Calculated properties

According to HSE06@PBE, a sheet of GaS (-1.6% uniaxial strain along a shortest lattice vector) has an ionisation energy of 6.80 eV.
At the DFT (PBE) level, a sheet of HfSe2 (biaxial strain ε∥ = -0.8%) shows an ionisation energy of 5.66 eV.
At the DFT (PBE) level, a sheet of Sb3GaSe2Te4 shows an ionisation energy of 4.89 eV.
At the PBE+D4 level, a sheet of P shows an ionisation energy of 4.90 eV.
At the r2SCAN meta-GGA level, a sheet of WS2 (biaxial strain ε∥ = +0.8%) shows an ionisation energy of 5.83 eV.
At the DFT (PBE) level, a sheet of SnZrS4 shows an ionisation energy of 6.66 eV.
At the r2SCAN meta-GGA level, a sheet of V2MoO8 (εxx = +1%, other strain components zero, x ∥ shortest lattice vector) (remark: doubtful) shows an ionisation energy of 8.71 eV.
According to BLYP, a sheet of ordered In0.75Ga0.25Te (biaxial strain ε∥ = +4.5%) has an ionisation energy of 4.94 eV.